{"compound": "YScPd", "space_group": "Pnma", "system": "(001) surface, 12.5 Å film", "method": "WC", "density of states within about 0.2 eV of the Fermi level [states/eV per atom]": 1.246}
{"compound": "tetragonal Ga3CuNd", "space_group": "I4mm", "system": "(100)-oriented surface, 4.2 Å thin film", "method": "DFT-PBEsol", "work function [eV]": 4.21}
{"compound": "BaAu2SnSb", "space_group": "I-4m2", "system": "(100) surface, 4.7 Å film", "method": "MGGAC", "calculated band gap [eV]": 0.00}
{"compound": "rhombohedral BiSc2NaO6", "space_group": "R3", "method": "r²SCAN0", "remark": "doubtful", "calculated widest gap near the Fermi level [eV]": 4.284}
{"compound": "TaRuPd2", "space_group": "P4/mmm", "system": "Nb substituting for Ta, 1 in 8", "method": "DFT-r2SCAN", "substitution energy [eV]": 0.22}
{"compound": "orthorhombic ordered La2AsTe0.5S0.5", "space_group": "Imma", "system": "neutral La vacancy (V_La) (next to 3 As, 1 S and 2 Te), simulation box of 32 atoms", "method": "DFT-r2SCAN", "mean outward shift of the defect site's first shell of neighbours [Å]": 0.023, "largest shift of a host atom [Å]": 0.166}
{"compound": "orthorhombic CdBeSe2", "space_group": "Pmn2_1", "method": "DFT-r2SCAN", "volume [Å³/atom]": 22.3}
{"compound": "trigonal ordered Zr0.5Ti1.5CS", "space_group": "P3m1", "system": "neutral Ti vacancy (V_Ti) (site 3 of 3), 32-atom supercell, elemental reference states", "method": "DFT-HSE06", "remark": "doubtful: it includes the strain energy of another functional's geometry", "defect formation energy [eV]": 4.97}
{"compound": "Tl3Yb", "system": "thin (111)-oriented layer, ~8 Å thick, outermost Tl replaced by Pb", "method": "DFT-HSE06", "remark": "doubtful", "density of states within about 0.2 eV of the Fermi level [states/eV per atom]": 0.545}
{"compound": "MgZn2Se3", "space_group": "I-4m2", "system": "(100) surface, 8.1 Å film", "method": "DFT-HSE06", "calculated band gap [eV]": 3.12}
{"compound": "rhombohedral Al2B2P3Sb", "space_group": "R3m", "system": "neutral Sb-on-P antisite defect (Sb_P) (site 3 of 3), 32-atom supercell, elemental reference states", "method": "SCAN", "remark": "doubtful: it includes the strain energy of another functional's geometry", "defect formation energy [eV]": 0.58}
{"compound": "tetragonal VTiGe", "space_group": "P4/nmm", "method": "DFT (LDA)", "density of states within about 0.2 eV of the Fermi level [states/eV per atom]": 0.592}